Calculated properties

The reaction Ru(C5H5)(CO)2* + H2 → RuH(C5H5)(CO)2* + H* (with that H on an atom that held the fragment) on β-Si3N4(0001) with 6.0 OH and 6.0 NH per nm², carrying the product of O-H* + RuCpEt(CO)2 → O-Ru(C5H5)(CO)2* + C2H6 (10 Pa gas pressure, 1.50 nm² cell) was studied in transition-state theory on ωB97M-V//r2SCAN+rVV10 (remark: not checked against measurements; the slab has a lower form), where its Arrhenius activation energy of the reaction from the adsorbed state at 250 °C equals 1.45 eV, its lg(k/s⁻¹) for the reaction starting from the adsorbed state, 250 °C equals -2.6 and its log10 γ (γ = reaction probability per collision) at 250 °C equals -15.3.

Within transition-state theory on HSE06-D3(BJ)//r2SCAN+rVV10, the reaction O-H* + HfCl4 → O-HfCl3* + HCl at a full inhibitor layer of butyl(dimethylamino)dimethylsilane (bound by SiMe2(nBu)(NMe2) + H* → SiC6H15* + C2H7N; 2.5 per nm²), less one molecule per cell, on amorphous HfO2 with 6.7 OH per nm² (1.19 nm² cell, gas at 10 Pa) (remark: not checked against measurements; one patch of a glass that a learned potential made; with estimated vibrations) is found to have an Arrhenius activation energy of the reaction from the adsorbed state at 250 °C of 1.07 eV, a lg(k/s⁻¹) for the reaction starting from the adsorbed state, 250 °C of 2.8, a common logarithm of the rate coefficient for the reverse process (per second) at 250 °C of 10.6 and a log10 γ (γ = reaction probability per collision) at 250 °C of 0.0.

The reaction MoCl5 → MoCl5* (between the inhibitors) at a full inhibitor layer of bis(dimethylamino)dimethylsilane (bound by SiMe2(NMe2)2 + H* → SiC4H12N* + C2H7N; 1.8 per nm²) on amorphous Al2O3 with 7.2 OH per nm² (1.11 nm² cell, gas at 10 Pa) was studied in transition-state theory on rev-vdW-DF2//r2SCAN+rVV10 (remark: not checked against measurements; from a constrained structure, not a true saddle; one patch of a glass that a learned potential made; the slab has a lower form; the top may be a constrained point on the way into the layer; with estimated vibrations), where its Arrhenius activation energy of the reaction from the adsorbed state at 400 °C equals 0.32 eV, its common logarithm of the rate coefficient for the reverse process (per second) at 400 °C equals 4.6 and its log10 of the one-way (forward) rate per site in s⁻¹ at 400 °C, with no reverse reaction equals 0.8.

Within transition-state theory on rev-vdW-DF2//r2SCAN+rVV10, the reaction Ru(EtCp)2 → C14H17Ru* + H* (by C-H scission; Ru(EtCp)2 = bis(ethylcyclopentadienyl)ruthenium) at a full inhibitor layer of 1-hexene (bound by BuCHCH2 → C6H11* + ½ H2; 2.7 per nm²) on Cu (111), bare (10 Pa gas pressure, 1.48 nm² cell) (remark: not checked against measurements; an unconfirmed saddle; with estimated vibrations) is found to have an Arrhenius activation energy of the reaction from the adsorbed state at 250 °C of 1.45 eV, a lg(k/s⁻¹) for the reaction starting from the adsorbed state, 250 °C of -0.1, a common logarithm of the rate coefficient for the reverse process (per second) at 250 °C of 7.8 and a log10 γ (γ = reaction probability per collision) at 250 °C of -12.0.

Within transition-state theory on r2SCAN+rVV10, the reaction Ru(EtCp)(dmpd) → C14H19Ru* + H* (by C-H scission; Ru(EtCp)(dmpd) = (2,4-dimethylpentadienyl)(ethylcyclopentadienyl)ruthenium) on Pt (111), bare (10 Pa gas pressure, 1.07 nm² cell) (remark: this method missed its lab check on sticking probabilities; a higher saddle may lie on the way; crowded by its periodic images; its electronic state is in doubt; the adsorbed molecule has a nearly broken bond) is found to have an Arrhenius activation energy of the reaction from the adsorbed state at 250 °C of 0.84 eV, a log10(ν / s⁻¹) of the reaction out of the adsorbed state at 250 °C of 13.7 and a lg(k/s⁻¹) for the reaction starting from the adsorbed state, 250 °C of 5.6.

The reaction Ru(EtCp)* + H2 → RuH(EtCp)* + H* (with that H on an atom that held the fragment) on TiN(111), with a full layer of O in the places of the next N, and H on one O in three, carrying the product of O-H* + Ru(EtCp)(NC4H4) → O-Ru(EtCp)* + pyrrole (10 Pa gas pressure, 0.93 nm² cell) was studied in transition-state theory on optB88-vdW//r2SCAN+rVV10 (remark: not checked against measurements; the precursor's own reaction is doubtful), where its Arrhenius activation energy of the reaction from the adsorbed state at 250 °C equals 0.68 eV, its lg(k/s⁻¹) for the reaction starting from the adsorbed state, 250 °C equals 4.8 and its log10 of the one-way (forward) rate per site in s⁻¹ at 250 °C, with no reverse reaction equals -2.8.

Within transition-state theory on r2SCAN+rVV10, the reaction O-H* + AlHMe2 → O-AlMe2* + H2 (AlHMe2 = hydridodimethylaluminium) at a full inhibitor layer of (dimethylamino)trimethylsilane (bound by SiMe3(NMe2) + H* → SiC3H9* + C2H7N; 0.7 per nm²) on methylated amorphous SiO2 (a model of SiOCH), with 2.8 Si-CH3 and 1.4 OH per nm² (1.45 nm² cell, gas at 10 Pa) (remark: not checked against measurements; one patch of a glass that a learned potential made; the slab may have a lower form; with estimated vibrations) is found to have an Arrhenius activation energy of the reaction from the adsorbed state at 250 °C of 1.16 eV, a log10(ν / s⁻¹) of the reaction out of the adsorbed state at 250 °C of 13.2, a lg(k/s⁻¹) for the reaction starting from the adsorbed state, 250 °C of 2.0, a common logarithm of the rate coefficient for the reverse process (per second) at 250 °C of -3.5 and a log10 γ (γ = reaction probability per collision) at 250 °C of -8.9.

Within transition-state theory on optB88-vdW//r2SCAN+rVV10, the reaction SiH2(NEt2)2 → SiH(NEt2)2* + H* (SiH2(NEt2)2 = bis(diethylamino)silane) at a full inhibitor layer of aniline (bound by aniline → C6H6N* + ½ H2; 2.7 per nm²), less one molecule per cell, on bare W(110) (1.48 nm² cell, gas at 10 Pa) (remark: not checked against measurements; an unconfirmed saddle; with estimated vibrations) is found to have an Arrhenius activation energy of the reaction from the adsorbed state at 250 °C of 0.00 eV, a lg(k/s⁻¹) for the reaction starting from the adsorbed state, 250 °C of 13.0, a common logarithm of the rate coefficient for the reverse process (per second) at 250 °C of 12.4 and a log10 γ (γ = reaction probability per collision) at 250 °C of 0.0.